First-principles data

According to MS-B86bl, Br3KSr(110) in Cmcm (12.6 Å film) has an ionization energy of 6.43 eV.
According to rev-vdW-DF2, Cl4Cs2O2Ru(100) in I4/mmm (14.5 Å film) has an ionization energy of 6.31 eV.
At the rev-vdW-DF2 level, a sheet of GeSbTe in Pnna (2 layers) shows an ionization energy of 4.98 eV.
At the TM level, InLaPo2(110) in Amm2 (9.7 Å film) shows an ionization energy of 3.65 eV.
At the PBEsol level, AgSe3SrY(001) in P21/m (8.9 Å film) shows an ionization energy of 5.12 eV.
At the MS-B86bl level, ordered InP0.8Sb0.2(010) in Cm (8.5 Å film) shows an ionization energy of 5.03 eV.
At the HSE06 level, Al2Ge2Yb(0001) in P-3m1 (6.7 Å film) shows an ionization energy of 4.45 eV.
At the PBEsol level, wurtzite cadmium selenide(10-10) (14.9 Å film) shows an ionization energy of 5.69 eV. In the lab, CdSe (wurtzite, P63mc) shows an ionisation energy of 6.5 eV.
At the r²SCAN+rVV10 level, the (100) surface of Mg3MnO4 in I4/mmm (8.5 Å film) (remark: not the ground state) shows an ionization energy of 2.50 eV.
According to r²SCAN+D3(BJ), a nanosheet of BrHIY in P63mc (1 layer) (remark: doubtful) has an ionization energy of 6.39 eV.
According to HSE06, a nanosheet of vanadium diselenide has an ionization energy of 6.10 eV.
According to BEEF-vdW, Bi5Sb7(010) in Cm (19.9 Å film) has an ionization energy of 4.61 eV.
According to HSE06, the (11-20) surface of CsPbTlBr6 in P312 (11.3 Å film) has an ionization energy of 7.07 eV.
According to rMS-RPBEl, ordered Sn0.75Ge0.25Se(010) in P2/c (16.6 Å film) has an ionization energy of 4.25 eV.
At the r²SCAN+rVV10 level, the (10-10) surface of wurtzite CdTe in P63mc (11.9 Å film) shows an ionization energy of 5.56 eV. As measured, CdTe (F-43m) has an ionisation energy of 5.9 eV (photoemission threshold).
According to EV93, a neutral Se vacancy in a sheet of InSbSeTe2 (35-atom cell) (remark: doubtful) has an ionization energy of 4.73 eV.
According to EV93, AsCdInS(11-20) in R3m (12.7 Å film) has an ionization energy of 5.01 eV.
At the r2SCAN level, strontium monofluorophosphate(001) in P21/c (10.3 Å film) shows an ionization energy of 7.10 eV.
At the optPBE-vdW level, ordered In0.6Ga0.4P0.2As0.8(010) in Cm (8.3 Å film) shows an ionization energy of 5.16 eV.
At the HSE06 level, the (010) surface of Ga6P5Sb in Cm (11.7 Å film) shows an ionization energy of 5.15 eV.
According to HISS, Ag2BaSe2SiTe2(100) in C2 (11.0 Å film) (remark: doubtful: the cells may differ in a second way, such as a distortion that only some of them made, so their differences needn't come from the stated change) has an ionization energy of 5.86 eV.
According to r²SCAN+rVV10, a sheet of RhTeBr in P21/m (4 layers) has an ionization energy of 5.96 eV.
According to HSE06, MoN3Y(010) in P21/m (5.4 Å film) has an ionization energy of 4.70 eV.
At the mBEEF level, SrTe2(100) in I4/mcm (3.5 Å film) shows an ionization energy of 4.99 eV.
At the r²SCAN+D3(BJ)-ATM level, a Se_Br center in a sheet of scandium bromide (16.7% Se) shows an ionization energy of 6.95 eV.
According to MS0, GeHgSe(11-20) in P3m1 (7.9 Å film) has an ionization energy of 4.79 eV.
At the r²SCAN+D3(BJ) level, a nanosheet of scandium oxybromide in Pmmn (3 layers) shows an ionization energy of 7.61 eV.
According to HISS+SOC, CuPSr(11-20) in P-6m2 (6.1 Å film) (remark: doubtful: this k-mesh is coarse for a metal) has an ionization energy of 3.91 eV.
According to N12-SX, the (110) surface of MgVO3 in Cmcm (9.3 Å film) has an ionization energy of 5.48 eV.
At the PBEsol level, the (11-20) surface of K4CdBi2 in R-3m (6.1 Å film) shows an ionization energy of 2.66 eV.
According to r2SCAN, the (110) surface of NbRhSb in F-43m (4.3 Å film) has an ionization energy of 4.46 eV.
At the HSE06 level, BiCa2O6Sc(010) in P21/c (8.6 Å film) shows an ionization energy of 6.98 eV.